Calculated properties

| crystal | case | functional | remark | layer-averaged cation Bader charge (cation layer 1 from the surface, mean of top and bottom) [e] | layer-averaged cation Bader charge (cation layer 2 from the surface, mean of top and bottom) [e] | layer-averaged cation Bader charge (cation layer 3 from the surface, mean of top and bottom) [e] | layer-averaged cation Bader charge (cation layer 4 from the surface, mean of top and bottom) [e] |
|---|---|---|---|---|---|---|---|
| polar o-phase (Pca21) Hf0.5Zr0.5O2 (110) film with 8 layers of metal ions and vacuum on both sides | c as the polar axis, Hf and Zr alternating plane by plane, 2 O removed from each face of the 37 Å² slab cell with 2 F added for each one | r2SCAN+rVV10 | not checked against measurements | 2.72 | 2.68 | 2.67 | 2.67 |